First-principles data

| Formula | Symmetry | Functional | Remark | Calculated band gap [eV] | lab value |
|---|---|---|---|---|---|
| orthorhombic GeO | P2₁2₁2₁ | DFT-HSE06 | - | 1.64 | - |
| chalcopyrite AgInS₂ | I-42d | DFT-HSE06 | - | 1.47 | band gap 1.87 eV (tetragonal chalcopyrite) |
| tetragonal Zr₂ReIn | P4/mmm | DFT-PBEsol | - | 0.00 | - |
| tetragonal NaCd₂InTe₄ | I-42m | DD-r²SCANH with spin-orbit coupling | - | 1.89 | - |
| ScAl2CON | R3m | DFT-HSE06 | - | 2.19 | - |
| gamma-Ni₂SiO₄ | - | DFT-r2SCAN | - | 2.64 | - |
| hexagonal Ge₂Sb₂Te₅ | P-3m1 | r²SCAN+D4 | without spin-orbit coupling | 0.00 | optical gap 0.5 eV (hexagonal) |
| orthorhombic La₂Rh₂Au | Cmmm | DFT-r2SCAN | - | 0.00 | - |